With rVV10, we obtain for ScGe2InTe5 (#156) a formation energy of -0.4 eV per atom.
Calculations on Ca2TiPbO6 (#123) with MACE-MPA-0 (machine-learned potential) yield a formation energy of -2.4 eV per atom.
Calculations on B3AlN3As (#156) with r2SCAN meta-GGA yield a formation energy of -0.8 eV per atom.
Calculations on Rb4PtPd (#166) with DFT (PBE) (remark: doubtful: it includes the strain energy of another functional's geometry) yield a formation energy of 0.0 eV per atom.
With r2SCAN meta-GGA, we obtain for Hg3S2Se (#156) a formation energy of -0.2 eV per atom.
With PBE+D3(BJ), we obtain for SrPbAsBr (Pmm2) a formation energy of -0.8 eV per atom.
Calculations on Ta4NbMo3C4 (#6) with r2SCAN meta-GGA yield a formation energy of -0.5 eV per atom.
With MACE-MPA-0 (machine-learned potential), we obtain for Cr4CN3 (Cmmm) a formation energy of -0.3 eV per atom.